First-principles data

Within r2SCAN+U, Zn$_{2}$FeTi$_{2}$Sb(PO$_{4}$)$_{6}$ (P1) (remark: the magnetic order is undecided) is found to have a highest magnetic moment on any atom of 3.44 μB, a magnetisation μ$_{0M}$ of 0.13 T and an energy of the lowest non-ferromagnetic order relative to the ferromagnetic state of 0.0 meV per magnetic atom.

Ti2AlN (P63/mmc) was studied in r²SCAN, where its volume equals 13.1 A^3/atom.

Within r²SCAN, Hf$_{8}$ON$_{2}$ (C2/m) is found to have a density of 13.28 g/cm^3, a signed distance to the hull of all other phases (positive above) of 31 meV per atom, an energy of cohesion of 7.02 eV per atom and an electronic DOS g(E$_{F}$) of 0.43 per eV per atom.

Within r²SCAN, the MgInF$_{5}$ (10$\bar{1}$) surface (C2/c) is found to have a bond length of adsorbed CO of 1.118 Å.